Simulation summary

Compound  System  Method  Remark  Result
α-cristobalite SiO2(101) slab terminated by 4.9 single Si–OH groups per nm² of surface  etch step (*O)3Zr(OH) + HF(g) + H2O(g) → (*O)3ZrF + H2O(g) + H2O(g) (HF replacing OH, with H2O as the proton's relay; Zr in place of the reacting Si atom), 1.63 nm² slab model  HSE06-D3(BJ)//r2SCAN+rVV10  r2SCAN+rVV10 missed its lab check on barriers; a barrierless path may exist; a higher saddle may lie on the way; the saddle covers only a later part of the step; the saddle covers only part of the step; the saddle may be that of another motion  reverse barrier (from the adsorbed products) 0.04 eV
otherwise H-passivated Si(110) surface  reaction Ge2H6(g) → Ge2H5* + H* (dissociative adsorption) at two bonded surface atoms (bare Si and bare Si), lateral cell area of 1.25 nm²  RPBE//r2SCAN+rVV10  r2SCAN+rVV10 missed its lab check on barriers; other bonds change too; the product isn't quite the equation's  reverse barrier 1.07 eV
C_3≡Si• defect near the interface of SiO2 on the polar faces of 4H-SiC  0.8 Å into the 4H-SiC from interface 1, the Si face, (0001), of 4H-SiC against SiO2, total charge 0, reaction: Si-H → bare Si + H in a nearby bond  HSE06 hybrid DFT  one path at one site in one model; the bonds that change differ from those named; an end point may not be fully relaxed; the path dips below its end; a lower spin state wasn't relaxed; this method missed its lab check  reverse barrier 1.90 eV
ordinary Si-Si bond close to the interface of SiO2 with Si0.75Ge0.25(001) coherently strained to Si  1.6 Å into the Si0.75Ge0.25 from interface 1, total charge 0, reaction: Si-Si + HF → Si-F + H-Si  r2SCAN meta-GGA  one path at one site in one model; the products have a lower arrangement; not checked against measurements  reverse barrier 1.62 eV; reaction energy (final less initial state) 0.33 eV
amorphous Al2O3 surface with 7.2 OH nm⁻²  etch step *Al + *OH + HCl(g) → *Al-Cl + H2O(g) (HCl turning OH into H2O), A = 1.11 nm² per surface cell  r2SCAN+rVV10  not checked against measurements; a higher saddle may lie on the way; one patch of a glass that a learned potential made; the saddle covers only a later part of the step; the saddle covers only part of the step; the surface is metastable, as it has a lower form  reverse barrier (from the adsorbed products) 0.30 eV
near-interfacial V_O in an amorphous Al2O3/InGa3Zn2O8 bilayer, both layers amorphous  2.3 Å into the amorphous InGa3Zn2O8 from interface 2, total charge +1, reaction: H in the O vacancy → the vacancy + H on a nearby anion  r2SCAN meta-GGA  one path at one site in one model; the products have a lower arrangement; not checked against measurements  reverse barrier 0.74 eV; reaction energy (final less initial state) 0.49 eV
V_O near the SiO2/Si(001) interface, model 2  5.0 Å into the amorphous SiO2 from interface 1, total charge +1, reaction: Si-H-Si → Si-Si + H on a nearby anion  HISS  one path at one site in one model; the products have a lower arrangement; not checked against measurements  reverse barrier 1.37 eV; reaction energy (final less initial state) 1.30 eV
4H-SiC(0001) slab whose top-layer Si atoms are each capped with a single H  etch step (*C)SiH3 + H(g) → *C• + SiH4(g) (H• breaking the last Si-C back bond, from the Si side; once the site has reacted with 2 H2), 0.98 nm² slab model  rev-vdW-DF2//r2SCAN+rVV10  r2SCAN+rVV10 missed its lab check on barriers; a lower path may exist; may include the relief of strain in an etched pit; on the hexagonally stacked one of this polytype's two terraces; other bonds change too; semilocal DFT tends to lower or remove radicals' barriers  reverse barrier (from an intermediate) 2.27 eV
In dangling bond (back-bonded to two As and one O) near the Al2O3/In-terminated InAs(001) interface  0.7 Å into the InAs from interface 2, the lower cation-terminated (001) face of InAs against Al2O3, total charge 0, reaction: In• + H2 → In-H + H  HSE06 hybrid DFT  one path at one site in one model; the released atom ends up bonded, not free; not checked against measurements  reverse barrier 0.10 eV
Ga dangling-bond centre with two As and one O neighbours near the interface of Al2O3 and cation-terminated In0.5Ga0.5As(001)  0.5 Å into the In0.5Ga0.5As from interface 2, the lower cation-terminated (001) face of In0.5Ga0.5As against Al2O3, total charge 0, reaction: Ga-H → bare Ga + H in a nearby bond  HISS  one path at one site in one model; the bonds that change differ from those named; the products have a lower arrangement; not checked against measurements  reverse barrier 0.41 eV; reaction energy (final less initial state) 0.98 eV
N dangling bond bonded to two Si and one Ga, close to the interface of Si3N4 on polar Al0.25Ga0.75N faces  1.1 Å into the amorphous Si3N4 from interface 1, the metal face, (0001), of Al0.25Ga0.75N against Si3N4, total charge 0, reaction: N-H + H′2 → N-H′ + HH′  RPBE  one path at one site in one model; an end point may not be fully relaxed; more than one step, with one saddle converged; not checked against measurements  reverse barrier 1.71 eV
β-Si3N4(0001) without adsorbates  reaction Hf(NEtMe)4 → Hf(NEtMe)3* + NEtMe* (dissociative adsorption), lateral cell area of 1.50 nm²  ωB97M-V//r2SCAN+rVV10  r2SCAN+rVV10 missed its lab check on barriers; other bonds change too  reverse barrier 0.98 eV
an O vacancy near the interface of amorphous HfO2 on amorphous InGa3Zn2O8  2.0 Å into the amorphous HfO2 from interface 1, total charge +1, reaction: H in the O vacancy → the vacancy + H on a nearby anion  r2SCAN meta-GGA  one path at one site in one model; may include a change elsewhere in the stack; the products have a lower arrangement; not checked against measurements  reverse barrier 0.19 eV; reaction energy (final less initial state) 1.41 eV
(2×2)-O/Ru(0001) with 1/4 ML of O at hcp sites  reaction SiH3(NiPr2) → SiH3* + NiPr2* (dissociative adsorption), lateral cell area of 1.01 nm²  RPBE//r2SCAN+rVV10  r2SCAN+rVV10 missed its lab check on barriers; a barrierless path may exist; other bonds change too  reverse barrier 0.32 eV
near-interface regular oxygen atom, a-Al2O3 on a-InGaZn4O7  0.2 Å into the amorphous Al2O3 from interface 1, total charge +1, reaction: O-H → H on another O, sought towards the channel's middle  HSE06 hybrid DFT  one path at one site in one model; not checked against measurements  reverse barrier 1.29 eV
AlN(0001), with three F for every four top Al atoms  etch step *AlF + *N + HF(g) + H2O(g) → *AlF-F + *N-H + H2O(g) (HF splitting its H-F bond over AlF and N, with H2O as the proton's relay), at a site with one N that starts bonded to Al at 1.91, Al at 1.93, Al at 1.94 and Al at 1.95 Å, 1.00 nm² cell  r2SCAN+rVV10  not checked against measurements; a higher saddle may lie on the way; a lower path may exist; other bonds change too; the polar slab has an unscreened field; the product isn't quite the equation's; the saddle covers only a later part of the step; the saddle covers only part of the step  reverse barrier (from the adsorbed products) 1.84 eV
N dangling bond with three Ga back bonds close to the interface of Si3N4 on (1-100) GaN  1.0 Å into the GaN from interface 2, total charge 0, reaction: N• + H2 → N-H + H  r2SCAN meta-GGA  one path at one site in one model; a doubtful saddle; no saddle lies above both ends; more than one step, with one saddle converged; not checked against measurements  reverse barrier 1.00 eV
a regular O atom near the interface of amorphous SiO2 on amorphous InGaZnO4  6.4 Å into the amorphous InGaZnO4 from interface 1, total charge +1, reaction: O-H → H on another O, sought towards the channel's middle  HISS  one path at one site in one model; not checked against measurements  reverse barrier 0.38 eV
Cl-terminated Si0.5Ge0.5(100)-(2×1) surface with one Cl per dimer atom  etch step (*Si)2GeCl2 + Cl(g) → (*Si)GeCl3 + *Si• (Cl• breaking the Ge-Si back bond, from the Ge side; once the site has reacted with 1 Cl2), initial bond lengths at one Ge site: Ge–Cl 2.14 and 2.24 Å, Ge–Si 2.37 and 2.46 Å, cell area 1.22 nm²  rev-vdW-DF2//r2SCAN+rVV10  r2SCAN+rVV10 missed its lab check on barriers; includes the strain of a crowded layer; its electronic state is in doubt; one random arrangement of the alloy; semilocal DFT tends to lower or remove radicals' barriers; the etchant has already bound at the start; the path was followed in a higher electronic state; the saddle covers only part of the step; the saddle may be that of another motion  reverse barrier 0.47 eV
missing O atom near the interface of an Al2O3 film on GaN(0001)  1.1 Å into the amorphous Al2O3 from interface 2, the N face, (000-1), of GaN against Al2O3, total charge 0, reaction: among the atoms of the O vacancy + H2, a step that breaks O-Al, Al-O, Al-Al, Al-H and O-H and forms Al-O, Al-H, Al-H, Al-O, Al-H, Al-O and Al-H  r2SCAN+rVV10  one path at one site in one model; a more direct path may be much lower; not checked against measurements  reverse barrier 2.34 eV
Ge(110) whose top-layer Ge atoms each carry one H  etch step (*Ge)GeF3 + HF(g) + NH3(g) → *GeH + GeF4(g) + NH3(g) (HF breaking the last Ge-Ge back bond, with NH3 as the proton's relay; once the site has reacted with 2 HF), A = 1.36 nm² per surface cell  rev-vdW-DF2//r2SCAN+rVV10  r2SCAN+rVV10 missed its lab check on barriers; a higher saddle may lie on the way; a lower path may exist; the saddle covers only a later part of the step; the saddle covers only part of the step  reverse barrier (from the adsorbed products) 0.42 eV
Si4O5N2 on a Si(001) substrate  Si dangling bond (backed by three Si, a model of the Pb1 centre) near the interface, 1.0 Å into the Si from interface 2, total charge 0, reaction: Si• + H2O → Si-OH + H  r2SCAN+rVV10  one path at one site in one model; the bonds that change differ from those named; the released atom ends up bonded, not free; not checked against measurements  reverse barrier 0.50 eV
otherwise H-covered GaN(000-1)  reaction CH3* + H* → CH4(g) (recombinative desorption) at two neighbouring top atoms (N-CH3 and N-H), H on three top atoms in four, 1.05 nm² cell  HSE06-D3(BJ)//r2SCAN+rVV10  r2SCAN+rVV10 missed its lab check on barriers; a higher saddle may lie on the way; a spin crossing wasn't calculated; its electronic state is in doubt; the saddle covers only part of the step  reverse barrier (from the adsorbed products) 0.41 eV
a-HfO2 surface, F surface density 6.7 nm⁻²  etch step *HfF4 + HCl(g) → *HfF4-Cl + H (on 1 O) (HCl splitting its H-Cl bond), initial bond lengths at one Hf site: Hf–O 1.96, 2.03, 2.03 Å, Hf–F 2.16, 2.18, 2.25, 2.43 Å, cell area 1.19 nm²  rev-vdW-DF2//r2SCAN+rVV10  not checked against measurements; a barrierless path may exist; a higher saddle may lie on the way; one patch of a glass that a learned potential made; one site of one small amorphous model; other bonds change too; the product isn't quite the equation's; the saddle covers only a later part of the step; the saddle covers only part of the step; the saddle may be that of another motion; the surface is metastable, as it has a lower form  reverse barrier 0.53 eV